First-principles data

At the r²SCAN level, LiMgAlH6 (P321) shows a maximum longitudinal piezoelectric coefficient e_33* of 0.02 C m⁻², a maximum d_33 over all directions of 0.2 pC/N, a largest piezoelectric shear constant d of 2.9 pC/N, an absolute value of the hydrostatic piezoelectric modulus d_h of 0.0 pC/N, a largest longitudinal piezoelectric voltage constant of 1.8 mV m/N and a maximum piezoelectric coupling k² for the thickness mode of 0.0 %.